Computed values

HLE17 run on BaScP2O8 (P-3m1), selenium-on-phosphorus substitution (Se_P), 1 in 6 finished: density of states within about 0.4 eV of the Fermi level = 0.663 states/eV per atom
HSE12s run on Sc8CS4 (R-3m), zirconium-on-scandium substitution (Zr_Sc) (4-fold site), 3.12% Zr finished: density of states within about 0.4 eV of the Fermi level = 0.446 states/eV per atom
MS0 run on La2ScIr4Ga3 (C222), barium-on-lanthanum substitution (Ba_La), 1 in 6 finished: density of states within about 0.4 eV of the Fermi level = 0.508 states/eV per atom
r2SCAN+D3(BJ) run on Ti2Zr2MoC5 (R3m), neutral carbon vacancy (V_C) (site 5 of 5), 40-atom cell (remark: doubtful: the average over energy may be far from the value at the Fermi level itself, and can even change the other way) finished: density of states within about 0.4 eV of the Fermi level = 0.234 states/eV per atom
hybrid DFT (HSE06) run on Ba2YPd3Sb4 (C222), lead-on-antimony substitution (Pb_Sb) (site 2 of 3), 1 in 12 finished: density of states within about 0.4 eV of the Fermi level = 0.329 states/eV per atom
SG4 run on 2H-niobium disulphide (P63/mmc) finished: density of states within about 0.4 eV of the Fermi level = 0.712 states/eV per atom
DFT (PBEsol) run on Co8SiGe3 (Pm) finished: density of states within about 0.4 eV of the Fermi level = 1.097 states/eV per atom, spin polarisation near the Fermi level = -11.09 %, largest spin moment on one atom = 0.475 μB, energy of mixing from Co2Si and Co2Ge in the Pnma structure = 4.924 meV/atom
TASK run on Sr3PtSn3 (P-1), lanthanum-on-strontium substitution (La_Sr) (15-fold site), 1 in 12 (remark: doubtful: the average over energy may be far from the value at the Fermi level itself, and can even change the other way) finished: density of states within about 0.4 eV of the Fermi level = 0.332 states/eV per atom